First-principles data

O5SeU (P21/m), two-dimensional structure, 1 layer; HISS; electron effective mass: 4.35 m_0
Cr (Im-3m); DFT-r2SCAN; unit cell dimension a: 2.820 angstrom [measured: a = 2.884 Å (bcc, 298 K)]
IrSr2, thin film exposing the (110) face, about 8 Å thick, with Co for the outermost Ir; DFT-HSE06 (remark: doubtful); work function φ: 2.72 eV
(110)-oriented Au2IrMg3 surface (P4/mmm), 4.4 Å film; DFT-PBEsol; work function φ: 3.65 eV